First-principles data

## Y2Ni2Pt5Ga (space group P4/mbm)
r²SCAN results
4d-projected electron count per Y site in the occupied bands: 2.1
barycentre of the filled part of the Y 4d band referenced to the Fermi energy: -3.34 eV
3d-projected electron count per Ni site in the occupied bands: 8.9
barycentre of the filled part of the Ni 3d band referenced to the Fermi energy: -1.71 eV
5d-projected electron count per Pt site in the occupied bands: 9.0
barycentre of the filled part of the Pt 5d band referenced to the Fermi energy: -3.50 eV

## tetragonal MgZrPd₂Sb₂ (space group I4̄2d), Mössbauer hyperfine parameters of 121Sb
r²SCAN results
δ(Sb) relative to InSb: 1.88 mm/s
nuclear quadrupole coupling constant of antimony: 3.46 mm/s
EFG tensor eigenvalue Vzz for Sb: -7.88 ×10²¹ V/m²
antimony electric field gradient (EFG) asymmetry parameter: 0.78